Computed values

With rev-vdW-DF2, we obtain for an ordered monolayer of the carboxylic acid C5H10O2 (R-COOH → RCOO* + H*, R = butyl, H* on a surface anion) on bare tetragonal SrTiO3(001), TiO2-ended (remark: not checked against measurements; a small difference, which magnifies errors) a reaction energy per added molecule (on going from 3.30 to 4.95 per nm², negative if favourable) of -0.9 eV. Calculations on an ordered monolayer of the phosphonic acid C18H39O3P (R-PO(OH)2 → RPO3* + H2, R = octadecyl) on pristine (111) facet of Ni with BEEF-vdW on rev-vdW-DF2 geometries (remark: not checked against measurements; a small difference, which magnifies errors) yield a reaction energy per added molecule (on going from 3.21 to 3.85 per nm², negative if favourable) of 0.3 eV and a reaction energy per added molecule (on going from 3.85 to 4.81 per nm², negative if favourable) of -1.2 eV. With rev-vdW-DF2, we obtain for an ordered monolayer of the alcohol C10H5F17O (R-OH → RO* + ½ H2, R = 1H,1H,2H,2H-perfluorodecyl) on pristine (111) facet of Al (remark: not checked against measurements; a thicker slab binds a little more weakly; a small difference, which magnifies errors) a reaction energy per added molecule (on going from 2.42 to 2.90 per nm², negative if favourable) of -1.2 eV and a reaction energy per added molecule (on going from 2.90 to 3.63 per nm², negative if favourable) of -1.6 eV. With optB88-vdW on rev-vdW-DF2 geometries, we obtain for an ordered monolayer of the sulfonic acid C12H26O3S (R-SO3H → RSO3* + ½ H2, R = dodecyl) on pristine (111) facet of Ag (remark: not checked against measurements; a small difference, which magnifies errors) a reaction energy per added molecule (on going from 3.47 to 3.97 per nm², negative if favourable) of -2.4 eV and a reaction energy per added molecule (on going from 3.97 to 4.63 per nm², negative if favourable) of -2.5 eV. With optB88-vdW on rev-vdW-DF2 geometries, we obtain for an ordered monolayer of the sulfonic acid C4H10O3S (R-SO3H → RSO3* + ½ H2, R = butyl) on pristine (111) facet of Pt (remark: not checked against measurements; a small difference, which magnifies errors; at one density or more, includes a rearrangement of the surface) a reaction energy per added molecule (on going from 3.75 to 4.28 per nm², negative if favourable) of -1.8 eV and a reaction energy per added molecule (on going from 4.28 to 5.00 per nm², negative if favourable) of -0.4 eV. Calculations on an ordered monolayer of the phosphonic acid C12H27O3P (R-PO(OH)2 → RPO3H* + H*, R = dodecyl, H* on a surface anion) on bare AlN(10-10) with r²SCAN+rVV10 on rev-vdW-DF2 geometries (remark: not checked against measurements; a small difference, which magnifies errors; at one density or more, protons moved, so the layer isn't quite the equation's product) yield a reaction energy per added molecule (on going from 2.59 to 3.24 per nm², negative if favourable) of -8.2 eV. Calculations on an ordered monolayer of the aminosilane C12H29NSi (O-H* + R-SiMe2(NMe2) → O-SiMe2R* + HNMe2, R = octyl) on Si(111), with one OH on each top Si atom with optB88-vdW on rev-vdW-DF2 geometries (remark: not checked against measurements; a small difference, which magnifies errors; at one density or more, includes a rearrangement of the surface) yield a reaction energy per added molecule (on going from 2.61 to 3.13 per nm², negative if favourable) of 0.7 eV. Calculations on an ordered monolayer of the sulfonic acid C10H5F17O3S (R-SO3H → RSO3* + H*, R = 1H,1H,2H,2H-perfluorodecyl, H* on a surface anion) on unmodified ZrO<sub>2</sub>(-111) in the monoclinic phase with optB88-vdW on rev-vdW-DF2 geometries (remark: not checked against measurements; a small difference, which magnifies errors) yield a reaction energy per added molecule (on going from 2.25 to 3.38 per nm², negative if favourable) of -3.4 eV. Calculations on an ordered monolayer of the carboxylic acid C8H8O2 (R-COOH → RCOO* + H*, R = benzyl, H* on a surface anion) on clean rutile TiO<sub>2</sub> (110) surface with r²SCAN+rVV10 on rev-vdW-DF2 geometries (remark: not checked against measurements; sensitive to the slab's thickness; a small difference, which magnifies errors; at one density or more, not every molecule is bonded to the surface; at one density or more, protons moved, so the layer isn't quite the equation's product) yield a reaction energy per added molecule (on going from 3.49 to 5.23 per nm², negative if favourable) of -0.7 eV. With r²SCAN+rVV10 on rev-vdW-DF2 geometries, we obtain for an ordered monolayer of the alkyne C14H26 (C-H* + R-C≡CH → C-CH=CHR*, R = dodecyl) on H-terminated diamond(111), with one H on each top C atom (remark: not checked against measurements; a small difference, which magnifies errors) a reaction energy per added molecule (on going from 3.65 to 4.56 per nm², negative if favourable) of -2.6 eV and a reaction energy per added molecule (on going from 4.56 to 5.21 per nm², negative if favourable) of -2.0 eV. With r²SCAN+rVV10 on rev-vdW-DF2 geometries, we obtain for an ordered monolayer of the aminosilane C8H21NSi (O-H* + R-SiMe2(NMe2) → O-SiMe2R* + HNMe2, R = butyl) on 4H-SiC(0001) slab whose top Si atoms each carry one OH (remark: not checked against measurements; on the hexagonally stacked one of this polytype's two terraces; a small difference, which magnifies errors; at one density or more, the reference surface relaxed to a lower form) a reaction energy per added molecule (on going from 2.44 to 3.05 per nm², negative if favourable) of -0.4 eV. With BEEF-vdW on rev-vdW-DF2 geometries, we obtain for an ordered monolayer of the amine C6H7N (R-NH2 → RNH2*, R = phenyl) on bare Pd(111) (remark: not checked against measurements; r2SCAN+rVV10's magnetism here may be an artefact; a small difference, which magnifies errors; at one density or more, not every molecule is bonded to the surface; at one density or more, without spin, though the layer may be magnetic) a reaction energy per added molecule (on going from 4.36 to 5.09 per nm², negative if favourable) of 0.8 eV. With optB88-vdW on rev-vdW-DF2 geometries, we obtain for an ordered monolayer of the phosphonic acid C10H6F17O3P (R-PO(OH)2 → RPO3H* + H*, R = 1H,1H,2H,2H-perfluorodecyl, H* on a surface anion) on pristine (10-10) face of GaN (remark: not checked against measurements; a small difference, which magnifies errors; at one density or more, protons moved, so the layer isn't quite the equation's product) a reaction energy per added molecule (on going from 2.03 to 2.43 per nm², negative if favourable) of -6.1 eV and a reaction energy per added molecule (on going from 2.43 to 3.04 per nm², negative if favourable) of -7.0 eV. Calculations on an ordered monolayer of the sulfonic acid C8H18O3S (R-SO3H → RSO3* + ½ H2, R = octyl) on pristine (111) facet of Au with r²SCAN+rVV10 on rev-vdW-DF2 geometries (remark: not checked against measurements; without the herringbone reconstruction; a small difference, which magnifies errors) yield a reaction energy per added molecule (on going from 3.43 to 3.92 per nm², negative if favourable) of -1.3 eV and a reaction energy per added molecule (on going from 3.92 to 4.58 per nm², negative if favourable) of -1.5 eV. With rev-vdW-DF2, we obtain for an ordered monolayer of the silanetriol C11H27NO3Si (O-H* + R-Si(OH)3 → O-Si(OH)2R* + H2O, R = 11-aminoundecyl) on hydroxylated α-Al<sub>2</sub>O<sub>3</sub>(0001) (15.3 bridging OH/nm²) (remark: not checked against measurements; the silanes aren't cross-linked; a small difference, which magnifies errors) a reaction energy per added molecule (on going from 3.41 to 5.11 per nm², negative if favourable) of -0.1 eV. With optB88-vdW on rev-vdW-DF2 geometries, we obtain for an ordered monolayer of the sulfonic acid C18H38O3S (R-SO3H → RSO3* + ½ H2, R = octadecyl) on pristine (110) facet of Ta (remark: not checked against measurements; a small difference, which magnifies errors) a reaction energy per added molecule (on going from 3.72 to 4.35 per nm², negative if favourable) of -4.2 eV and a reaction energy per added molecule (on going from 4.35 to 5.21 per nm², negative if favourable) of -4.6 eV. With r²SCAN+rVV10 on rev-vdW-DF2 geometries, we obtain for an ordered monolayer of the alkyne C20H38 (R-C≡CH → RCC* + ½ H2, R = octadecyl) on pristine (0001) facet of Co (remark: not checked against measurements; a small difference, which magnifies errors) a reaction energy per added molecule (on going from 3.81 to 4.76 per nm², negative if favourable) of -3.3 eV and a reaction energy per added molecule (on going from 4.76 to 5.44 per nm², negative if favourable) of -2.2 eV. Calculations on an ordered monolayer of the phosphonic acid C12H27O3P (R-PO(OH)2 → RPO3H* + ½ H2, R = dodecyl) on pristine (100) face of ZrN with rev-vdW-DF2 (remark: not checked against measurements; a small difference, which magnifies errors) yield a reaction energy per added molecule (on going from 3.18 to 3.82 per nm², negative if favourable) of -4.9 eV and a reaction energy per added molecule (on going from 3.82 to 4.77 per nm², negative if favourable) of -4.7 eV. With rev-vdW-DF2, we obtain for an ordered monolayer of the carboxylic acid C8H8O2 (R-COOH → RCOO* + ½ H2, R = benzyl) on bare W(110) (remark: not checked against measurements; a small difference, which magnifies errors; at one density or more, a carboxylate has bent over, and binds through its carbon too) a reaction energy per added molecule (on going from 4.04 to 4.72 per nm², negative if favourable) of -2.9 eV. Calculations on an ordered monolayer of the thiol C10H5F17S (R-SH → RS* + ½ H2, R = 1H,1H,2H,2H-perfluorodecyl) on tetragonal W<sub>2</sub>N of β-Mo<sub>2</sub>N type, bare (001) surface with BEEF-vdW on rev-vdW-DF2 geometries (remark: not checked against measurements; the uncoated surface has a lower, rebuilt form; a small difference, which magnifies errors) yield a reaction energy per added molecule (on going from 2.18 to 2.73 per nm², negative if favourable) of -3.2 eV and a reaction energy per added molecule (on going from 2.73 to 3.64 per nm², negative if favourable) of -2.5 eV. Calculations on an ordered monolayer of the phosphonic acid C11H25O4P (R-PO(OH)2 → RPO3H* + ½ H2, R = 11-hydroxyundecyl) on pristine (110) face of NiAl with r²SCAN+rVV10 on rev-vdW-DF2 geometries (remark: not checked against measurements; a small difference, which magnifies errors) yield a reaction energy per added molecule (on going from 3.46 to 4.33 per nm², negative if favourable) of -3.9 eV. With optB88-vdW on rev-vdW-DF2 geometries, we obtain for an ordered monolayer of the phosphonic acid C6H2F5O3P (R-PO(OH)2 → RPO3H* + H*, R = pentafluorophenyl, H* on a surface anion) on clean rutile SnO<sub>2</sub> (110) surface (remark: not checked against measurements; sensitive to the slab's thickness; a small difference, which magnifies errors; at one density or more, protons moved, so the layer isn't quite the equation's product) a reaction energy per added molecule (on going from 1.86 to 2.33 per nm², negative if favourable) of -4.1 eV and a reaction energy per added molecule (on going from 2.33 to 3.11 per nm², negative if favourable) of -2.6 eV. Calculations on an ordered monolayer of the carboxylic acid C9H18O2 (R-COOH → RCOO* + H*, R = octyl, H* on a surface anion) on clean rutile GeO<sub>2</sub> (110) surface with optB88-vdW on rev-vdW-DF2 geometries (remark: not checked against measurements; sensitive to the slab's thickness; a small difference, which magnifies errors) yield a reaction energy per added molecule (on going from 2.80 to 3.74 per nm², negative if favourable) of -3.0 eV. With BEEF-vdW on rev-vdW-DF2 geometries, we obtain for an ordered monolayer of the amine C8H19N (R-NH2 → RNH2*, R = octyl) on bare WC(0001), ending in W (remark: not checked against measurements; a small difference, which magnifies errors) a reaction energy per added molecule (on going from 3.90 to 4.55 per nm², negative if favourable) of -1.8 eV and a reaction energy per added molecule (on going from 4.55 to 5.47 per nm², negative if favourable) of 0.4 eV. With BEEF-vdW on rev-vdW-DF2 geometries, we obtain for an ordered monolayer of the thiol C18H38S (R-SH → RS* + ½ H2, R = octadecyl) on pristine (0001) facet of Ru (remark: not checked against measurements; a small difference, which magnifies errors) a reaction energy per added molecule (on going from 3.97 to 4.54 per nm², negative if favourable) of -3.5 eV and a reaction energy per added molecule (on going from 4.54 to 5.29 per nm², negative if favourable) of -3.9 eV. Calculations on an ordered monolayer of the thiol C6H6S (R-SH → RS* + ½ H2, R = phenyl) on bare CoSi2(111), ending in a Si-Co-Si trilayer with optB88-vdW on rev-vdW-DF2 geometries (remark: not checked against measurements; a small difference, which magnifies errors) yield a reaction energy per added molecule (on going from 3.28 to 4.10 per nm², negative if favourable) of -1.1 eV. Calculations on an ordered monolayer of the alkyne C6H10 (R-C≡CH → RCC* + ½ H2, R = butyl) on pristine (111) facet of Ir with optB88-vdW on rev-vdW-DF2 geometries (remark: not checked against measurements; a thicker slab probably binds a little more strongly; a small difference, which magnifies errors) yield a reaction energy per added molecule (on going from 3.93 to 4.49 per nm², negative if favourable) of -1.0 eV and a reaction energy per added molecule (on going from 4.49 to 5.24 per nm², negative if favourable) of -1.1 eV. Calculations on an ordered monolayer of the amine C18H39N (R-NH2 → RNH2*, R = octadecyl) on pristine (001) surface of β-Mo<sub>2</sub>N with BEEF-vdW on rev-vdW-DF2 geometries (remark: not checked against measurements; r2SCAN+rVV10's magnetism here may be an artefact; the uncoated surface has a lower, rebuilt form; a small difference, which magnifies errors) yield a reaction energy per added molecule (on going from 3.69 to 5.54 per nm², negative if favourable) of -1.0 eV. Calculations on an ordered monolayer of the thiol C8H18S (R-SH → RS* + ½ H2, R = octyl) on pristine (110) face of RuAl with rev-vdW-DF2 (remark: not checked against measurements; r2SCAN+rVV10's magnetism here may be an artefact; a small difference, which magnifies errors) yield a reaction energy per added molecule (on going from 3.19 to 3.99 per nm², negative if favourable) of -2.8 eV and a reaction energy per added molecule (on going from 3.99 to 5.32 per nm², negative if favourable) of -1.9 eV.